Computed values

With HSE06 on r2SCAN geometries, we obtain for a Zn atom (bonded to 4 O; 3.75 Å from the defect) at interstitial H (charge -1; as H on metal; nearest metals Zn at 1.6 Å, In at 2.1 Å, Zn at 2.1 Å, Ga at 3.0 Å and In at 3.2 Å) in amorphous InGaZnO₄ with a low mass density of 4.75 g cm⁻³ (remark: such values missed their lab check; a learned potential made the glass; usually not the lowest form at this charge) a quadrupole coupling C_Q of ⁶⁷Zn of 26.6 MHz.